Within r2SCAN+rVV10, melt-quenched amorphous Nb2O5-doped TeO2 (5.8 mol% Nb2O5) (remark: a learned potential made the glass) is found to have a harmonic specific heat at 500 K of 0.439 J g⁻¹ K⁻¹ and a harmonic specific heat at 600 K of 0.452 J g⁻¹ K⁻¹.
Within r2SCAN+rVV10, melt-quenched amorphous Zr0.63Hf0.37O2 (remark: a learned potential made the glass) is found to have a harmonic specific heat at 100 K of 0.145 J g⁻¹ K⁻¹, a harmonic specific heat at 150 K of 0.224 J g⁻¹ K⁻¹, a harmonic specific heat at 200 K of 0.286 J g⁻¹ K⁻¹, a harmonic specific heat at 250 K of 0.332 J g⁻¹ K⁻¹, a harmonic specific heat at room temperature of 0.365 J g⁻¹ K⁻¹ and a harmonic specific heat at 400 K of 0.407 J g⁻¹ K⁻¹.